optB86b-vdW run on CdCu2I4 (I-42m), (100) face finished: γ_surf = 0.3 J/m2
r²SCAN run on BaNiSi (Pnma) finished: mass density = 5.02 g cm⁻³, decomposition energy ΔE_d (compound minus competing phases) = 6 meV per atom, cohesive energy per atom = 4.30 eV atom⁻¹, density of states at the Fermi energy = 0.64 per eV per atom